DFT results

With optB86b-vdW on r2SCAN geometries, we obtain for silicon at an interstitial site in Ti (P6₃/mmc) (remark: not checked against measurements) an impurity formation energy of Si with μ_Si = E_bulk(Si) of 0.85 eV.